Computed values

[DFT (r2SCAN)] a-InGaZnO4, O atom (bonded to 3 In and 1 Ga; 3.83 Å from the defect) at an O vacancy (charge +2; the missing O was bonded to 3 In and 1 Ga; nearest metals Ga at 2.2 Å, In at 2.2 Å, In at 2.3 Å, In at 2.6 Å and Ga at 3.4 Å) (remark: not checked against measurements; a learned potential made the glass; without the cell's charged background, about 0.2 eV higher per unit of positive charge; with the core hole its sign may differ): initial-state O 1s core-level binding energy shift relative to the O average in the defect-free film = 0.61 eV, initial-state chemical shift of the O 1s XPS binding energy from the same atom's defect-free value = 0.24 eV